Calculated properties

We ran PBE0-D3(BJ)/SMD//B3LYP-D4 on the cleavage of the Si–O bond by HF in water for the Si(OSiH<sub>3</sub>)F<sub>2</sub>-OSiH<sub>3</sub> cluster model of SiO<sub>2</sub> (2 further explicit waters, etchant at 1 mol/L, associative path) (remark: this method missed its lab check; the change with temperature is unreliable; rough, as its top isn't a saddle) and found that its log10 of the Eyring rate per bond in s⁻¹ (80 °C, 1 mol/L of etchant) is 4.3.

We ran ωB97M-V/C-PCM//B3LYP-D4 on the combined attack of HF and H<sub>3</sub>O⁺ on an In(OH)F(H<sub>2</sub>O)-OIn(OH)<sub>2</sub>(H<sub>2</sub>O) cluster representing In<sub>2</sub>O<sub>3</sub> with In–O bond rupture in aqueous medium (3 further explicit waters, etchant at 1 mol/L, its parts already together, a path on which the metal first binds the new group) (remark: this method missed its lab check; the change with temperature is unreliable; the metal has fewer neighbors than in many solids, so may react far more easily than its film; the metal may hold too few waters; ωB97M-V's barriers on metals are below measured ones; forms with a further bridge, which can be much lower, were left out) and found that its log10 of the Eyring rate per bond in s⁻¹ (80 °C, 1 mol/L of preassociated etchant) is 6.3.